Simulation summary

formula, space group, system, experimental value, theory, remark, result
In3PtRh2Y3, P-62m, -, -, PET-OMat-S (machine-learned potential), -, G_VRH 27.28 GPa; E_VRH 74.50 GPa; C11 130.0 GPa; C12 85.38 GPa; C13 78.76 GPa; C33 99.46 GPa
ordered Hf0.5Ti0.5O2, Cmmm, -, -, SevenNet-0 (machine-learned potential), -, "G_VRH 94.10 GPa; E_VRH 245.2 GPa; Voigt-Reuss-Hill Poisson ratio ν_VRH 0.303; speed of sound (longitudinal, polycrystalline) 6.965 km s⁻¹; polycrystalline transverse sound velocity 3.704 km s⁻¹; Debye characteristic temperature from elastic data 542.5 K"
BaO3Ru, P2_1/m, constrained to the SrRuO3 lattice, -, DFT (PBEsol), -, "G_VRH 73.00 GPa; E_VRH 194.9 GPa; Voigt-Reuss-Hill Poisson ratio ν_VRH 0.335; speed of sound (longitudinal, polycrystalline) 6.166 km s⁻¹; polycrystalline transverse sound velocity 3.073 km s⁻¹"
SO3, R-3c, -, -, DFT (PBEsol), -, G_VRH 210.1 GPa; E_VRH 456.8 GPa; C11 395.9 GPa; C12 5.74 GPa; C13 90.57 GPa; C33 539.6 GPa
Pd6Pt, C2/m, constrained to the Rh6Pt lattice, -, GFN1-xTB (tight binding), -, "G_VRH 10.77 GPa; E_VRH 31.80 GPa; Voigt-Reuss-Hill Poisson ratio ν_VRH 0.476; speed of sound (longitudinal, polycrystalline) 4.205 km s⁻¹; polycrystalline transverse sound velocity 0.897 km s⁻¹; Debye characteristic temperature from elastic data 124.4 K"
Ti4W, C2/m, -, -, MACE-MPA-0 (machine-learned potential), -, "G_VRH 50.49 GPa; E_VRH 135.7 GPa; Voigt-Reuss-Hill Poisson ratio ν_VRH 0.344; speed of sound (longitudinal, polycrystalline) 5.324 km s⁻¹; polycrystalline transverse sound velocity 2.598 km s⁻¹; Debye characteristic temperature from elastic data 340.2 K"
ordered Hf0.5Zr0.5Ti2MoC3, Pm, -, -, PET-OMat-S (machine-learned potential), -, "G_VRH 85.62 GPa; E_VRH 223.9 GPa; Voigt-Reuss-Hill Poisson ratio ν_VRH 0.307; speed of sound (longitudinal, polycrystalline) 6.617 km s⁻¹; polycrystalline transverse sound velocity 3.489 km s⁻¹; Debye characteristic temperature from elastic data 504.1 K"
Li2AlGaTe4, Pc, -, -, PET-OMat-S (machine-learned potential), -, "G_VRH 13.62 GPa; E_VRH 35.05 GPa; Voigt-Reuss-Hill Poisson ratio ν_VRH 0.286; speed of sound (longitudinal, polycrystalline) 3.292 km s⁻¹; polycrystalline transverse sound velocity 1.801 km s⁻¹; Debye characteristic temperature from elastic data 191.0 K"
Cd4Co3Fe, P4/mmm, -, -, SevenNet-l3i5 (machine-learned potential), doubtful: it relaxed to a cell whose proportions differ from the given one's by over 8%, G_VRH 32.15 GPa; E_VRH 89.02 GPa; C11 151.7 GPa; C12 102.5 GPa; C13 128.2 GPa; C33 150.1 GPa
HfS3Se3Zr2, Cm, -, -, PET-OMat-S+D3(BJ) (machine-learned potential), -, G_VRH 27.60 GPa; E_VRH 67.54 GPa; Voigt-Reuss-Hill Poisson ratio ν_VRH 0.223
Ag9Cr2Ti, P4/mmm, -, -, MACE-MPA-0 (machine-learned potential), -, G_VRH 26.23 GPa; E_VRH 71.51 GPa; C11 106.0 GPa; C12 77.57 GPa; C13 79.01 GPa; C33 101.0 GPa
Pb2S3Sn, Immm, Immm starting geometry, -, DFT (PBEsol), -, "G_VRH 33.09 GPa; E_VRH 83.94 GPa; Voigt-Reuss-Hill Poisson ratio ν_VRH 0.269; speed of sound (longitudinal, polycrystalline) 3.873 km s⁻¹; polycrystalline transverse sound velocity 2.179 km s⁻¹; Debye characteristic temperature from elastic data 246.9 K"
MnVRh10, Imm2, -, -, SevenNet-0 (machine-learned potential), not the ground state, "G_VRH 52.96 GPa; E_VRH 146.9 GPa; Voigt-Reuss-Hill Poisson ratio ν_VRH 0.387; speed of sound (longitudinal, polycrystalline) 5.062 km s⁻¹; polycrystalline transverse sound velocity 2.176 km s⁻¹; Debye characteristic temperature from elastic data 303.4 K"
cubic perovskite LiO3Ta, -, -, "LiO3Ta (R3c): Young's modulus = 200 GPa (approximate value); LiO3Ta (trigonal, R3c): shear modulus = 92.02 GPa (298 K, Hill average of single-crystal elastic constants)", DFT (PBEsol), -, G_VRH 108.6 GPa; E_VRH 277.6 GPa; C11 478.6 GPa; C12 73.73 GPa; C44 69.64 GPa
CaGeLi, P6_3/mmc, -, -, PET-OMat-S (machine-learned potential), -, G_VRH 25.16 GPa; E_VRH 60.67 GPa; C11 81.57 GPa; C12 17.33 GPa; C13 16.88 GPa; C33 51.06 GPa
ordered TlBr0.8I0.2, C2/m, -, -, PET-OMAD-S (machine-learned potential), -, "G_VRH 6.59 GPa; E_VRH 17.82 GPa; Voigt-Reuss-Hill Poisson ratio ν_VRH 0.352; speed of sound (longitudinal, polycrystalline) 2.071 km s⁻¹; polycrystalline transverse sound velocity 0.989 km s⁻¹; Debye characteristic temperature from elastic data 100.1 K"
AgAsCa, P6_3mc, -, -, DFT (r2SCAN), -, G_VRH 31.58 GPa; E_VRH 79.70 GPa; C11 136.5 GPa; C12 66.38 GPa; C13 28.97 GPa
Cs3K3P2, R-3m, -, -, MACE-MPA-0 (machine-learned potential), -, G_VRH 2.31 GPa; E_VRH 6.32 GPa; C11 7.86 GPa; C12 6.62 GPa; C13 6.91 GPa; C33 24.86 GPa
SrPbBi2, P4/mmm, -, -, PET-OMAD-S (machine-learned potential), -, G_VRH 15.27 GPa; E_VRH 40.84 GPa; C11 54.28 GPa; C12 37.32 GPa; C13 34.27 GPa; C33 56.42 GPa
Co2Fe2In, R-3m, -, -, DFT (PBEsol), -, G_VRH 65.37 GPa; E_VRH 174.5 GPa; C11 311.6 GPa; C12 122.5 GPa; C13 112.1 GPa; C33 271.6 GPa
CoPd2Ni2, I4mm, -, -, PET-OMat-S (machine-learned potential), -, G_VRH 74.95 GPa; E_VRH 196.9 GPa; C11 299.3 GPa; C12 88.79 GPa; C13 145.5 GPa; C33 228.8 GPa
GeNTi2, R-3m, -, -, PET-MAD-S 1.6 (machine-learned potential), -, G_VRH 80.99 GPa; E_VRH 206.5 GPa; C11 242.1 GPa; C12 87.28 GPa; C13 112.8 GPa; C33 271.2 GPa
As2Cr, P-6m2, -, -, DFT (LDA), -, G_VRH 57.26 GPa; E_VRH 147.9 GPa; C11 157.2 GPa; C12 81.80 GPa; C13 72.95 GPa; C33 347.1 GPa
In2N4SnZn, Pm, -, -, PET-MAD-S 1.6 (machine-learned potential), -, "G_VRH 58.87 GPa; E_VRH 154.7 GPa; Voigt-Reuss-Hill Poisson ratio ν_VRH 0.314; speed of sound (longitudinal, polycrystalline) 5.699 km s⁻¹; polycrystalline transverse sound velocity 2.967 km s⁻¹; Debye characteristic temperature from elastic data 404.6 K"
BaFeLaMg2, P4/mmm, -, -, SevenNet-l3i5 (machine-learned potential), -, G_VRH 10.77 GPa; E_VRH 29.28 GPa; C11 67.31 GPa; C12 8.07 GPa; C13 11.89 GPa; C33 126.8 GPa
BiCsInNa, R3m, -, -, PET-OMAD-S (machine-learned potential), -, G_VRH 6.38 GPa; E_VRH 16.51 GPa; C11 25.99 GPa; C12 14.91 GPa; C13 5.97 GPa; C33 19.50 GPa
AlSr2Zn7, P-4m2, -, -, SevenNet-0 (machine-learned potential), -, G_VRH 11.74 GPa; E_VRH 32.48 GPa; C11 58.65 GPa; C12 31.68 GPa; C13 44.40 GPa; C33 69.84 GPa
Ag4Au5Pd, P2/m, -, -, EAM (force field), -, "G_VRH 35.06 GPa; E_VRH 97.25 GPa; Voigt-Reuss-Hill Poisson ratio ν_VRH 0.387; speed of sound (longitudinal, polycrystalline) 3.531 km s⁻¹; polycrystalline transverse sound velocity 1.516 km s⁻¹; Debye characteristic temperature from elastic data 200.0 K"
Fe3Co4Pd, Pm, -, -, PET-OMat-S (machine-learned potential), -, "G_VRH 61.88 GPa; E_VRH 166.5 GPa; Voigt-Reuss-Hill Poisson ratio ν_VRH 0.345; speed of sound (longitudinal, polycrystalline) 5.437 km s⁻¹; polycrystalline transverse sound velocity 2.642 km s⁻¹; Debye characteristic temperature from elastic data 386.7 K"
ordered In0.25Ga0.5Al0.25Sb, I-4, -, -, DFT (PBEsol), -, G_VRH 27.53 GPa; E_VRH 69.75 GPa; C11 75.76 GPa; C12 37.30 GPa; C13 37.09 GPa
PuGa, Cmmm, -, -, MACE-MPA-0 (machine-learned potential), -, G_VRH 33.66 GPa; E_VRH 87.37 GPa; Voigt-Reuss-Hill Poisson ratio ν_VRH 0.298
NbO4Rb3, I-42m, -, -, SevenNet-l3i5 (machine-learned potential), -, G_VRH 8.18 GPa; E_VRH 22.53 GPa; C11 43.93 GPa; C12 26.59 GPa; C13 25.65 GPa; C33 33.97 GPa